Calculated properties

Formula; Space group; System; Functional; Result
Ru3Co2; I4/mmm; -2.4% uniaxial strain along [001]; PBEsol; "lattice constant a 2.638 Å; lattice constant c 17.37 Å; density 11.57 g/cm³; mean distance to the nearest neighbour 2.502 Å; shortest distance from Co to its first shell of neighbours 2.413 Å; longest distance from Co to its first shell of neighbours 2.638 Å"
C15 YCo₂; -; -; MGGAC; "density of states within about 0.2 eV of the Fermi level 0.715 states/eV per atom; spin polarisation near the Fermi level -60.19 %; largest spin moment on one atom 1.329 μB"
EuAuAg; C2/m; -; PBEsol; magnetic moment 2.33 μB/atom
NaAgH₂S₂; Pm; -; PBE0; calculated smallest direct gap 3.533 eV